Hf₃Ge₃N₈ (#166) / PBEsol (remark: doubtful: two programs disagree under PBEsol) / ΔEf -0.7 eV per atom
Au3Ag3Al2 (P-62m) / r²SCAN / ΔEf -0.2 eV per atom
InCuNiPd (#119) / MACE-MPA-0 (machine-learned potential) / ΔEf -0.2 eV per atom
SbGa3P4 (P3m1) / PBEsol / ΔEf -0.1 eV per atom
GaIr₃Ti₂ (#123) / MACE-MPA-0 (machine-learned potential) / ΔEf -0.7 eV per atom
BeSiB (F-43m) / r2SCAN+SOC / ΔEf 0.4 eV per atom
AlAg₆In (#187) / r²SCAN / ΔEf 0.0 eV per atom
YInO₂ (#166) / RPA@r2SCAN / ΔEf -1.9 eV per atom
Gd3RbNa2S6 (C2/m) / PBEsol / ΔEf -1.9 eV per atom
NbTaAsN (#7) / PBEsol / ΔEf -0.6 eV per atom
ZnCdAu₂ (#123) / r²SCAN / ΔEf -0.2 eV per atom
TlSeO₃F (#11) / PBEsol / ΔEf -1.0 eV per atom
LaSrSi₄ (#119) / LDA / ΔEf -0.6 eV per atom
CuWTi₂ (#225) / LDA / ΔEf -0.1 eV per atom
HfAgGa (P-6m2) / RPA@r2SCAN / ΔEf -0.2 eV per atom
SnAuW₄C₂ (#187) / PET-OMAD-S (machine-learned potential) / ΔEf 0.2 eV per atom